Simulation summary

* orthorhombic GaAlSb₂ (space group #25), Hᵢ center: r2SCAN, against HSE06's band edges position of the defect's donor level below E_CBM 0.82 eV, acceptor charge transition level referenced to the VBM 0.40 eV, deepest defect energy level (above the VBM or below the CBM, whichever is closer) 0.40 eV, defect formation energy of interstitial hydrogen in the +1 charge state for EF at the top of the valence band 1.50 eV
* hexagonal K₃Sc₃PoSe₅ (space group #189): HSE06 hybrid DFT theoretical smallest valence-to-conduction band separation at the same k-point 2.40 eV, bandgap calculated with spin–orbit coupling (SOC) 1.65 eV
* CaAl3 (space group R-3m): r2SCAN meta-GGA magnetic moment 0.00 μB/atom
* triclinic KV₂Mo₂O₈(AsO₄) (space group #2): HSE06 hybrid DFT theoretical energy gap 2.79 eV